Calculations on Ni4BiSn2Sb (I4/mmm) with DFT-PBEsol yield a volume per atom of 17.9 Å³/atom.
Calculations on Zr3Si5C8 (P3m1, trigonal) with MACE-MPA-0 (machine-learned potential) yield a volume per atom of 12.7 Å³/atom.